With r2SCAN meta-GGA, we obtain for an added Rh atom in a-ZrSiO$_4$ (net charge +1, mean of per-cell minimum-energy sites) (remark: this method missed its lab check; a learned potential made the glass) a minimum interatomic distance to Rh of 2.04 angstrom.
With r2SCAN meta-GGA, we obtain for a single Rh impurity atom in a bond-switched amorphous SiO$_2$ network at ordinary density (net charge 0, mean of per-cell minimum-energy sites) (remark: this method missed its lab check; the glass is a bond-switching model) a minimum interatomic distance to Rh of 1.99 angstrom.